Calculated properties

* Hf2NOZr6 in Fm-3m, #225: SevenNet-0 (machine-learned potential) volume per atom 18.8 Å³ per atom
* Ba2ZrGeO6 in P4/mmm: rigid-ion Morse (force field) volume per atom 13.3 Å³ per atom
* As3AuCa2Cu4 in P-4m2, #115, biaxial ε∥ = +2.4%, (001) plane: PET-OMAD-S (machine-learned potential) volume per atom 17.6 Å³ per atom
* NbMoCo in Cm, at 5 GPa: HSE06 volume per atom 14.2 Å³ per atom
* BeCd5SSe5 in P3m1, #156: PBEsol volume per atom 25.9 Å³ per atom
* FePdAs in P4/nmm: r²SCAN-L volume per atom 14.3 Å³ per atom
* PbS2Sn in P4/mmm, #123: revTPSS volume per atom 25.5 Å³ per atom
* Ag2Au4Y in I4/mmm, #139: PET-OMAD-S (machine-learned potential) volume per atom 18.7 Å³ per atom
* Al4CoCu3Ta4 in Amm2, #38, external pressure of 20 GPa: r2SCAN volume per atom 13.0 Å³ per atom
* Ag2Ga2Y in I4/mmm, #139, external pressure of 10 GPa: PET-OMat-S (machine-learned potential) volume per atom 18.1 Å³ per atom
* FeGeMn in Pmmn, #59, biaxial ε∥ = +0.8%, (001) plane: PBEsol volume per atom 12.7 Å³ per atom
* BSn3Zr5 in P6_3/mcm, #193, uniaxially strained by -1% along [1-100]: PBEsol volume per atom 19.7 Å³ per atom